Calculated properties

Formula  Space group  Functional  Result
PdMgSc2  P4/mmm  r²SCAN  Re εr at 633 nm wavelength -5.5; ε2 at 633 nm 12
VSbO4  P21/c  r²SCAN  density of states effective mass for electrons 7.7 m0; conduction-band effective DOS at 300 K 5.3e+20 cm⁻³; energy distance to the next-lowest conduction band with the same spin orientation 0.37 eV; valence-band hole effective mass 4.0 m0; density of states effective mass of holes 6.5 m0; effective density of states at the valence band edge at 300 K 4.1e+20 cm⁻³
GdRb2CsF6  C2/m  r²SCAN  magnetic moment at the Gd site 6.84 μB
TiV2Sn  P42/mmc  r²SCAN  CIE 1976 lightness 78; CIELAB a* (+ red, − green) -1; color parameter b* 3; C* (CIELAB color) 4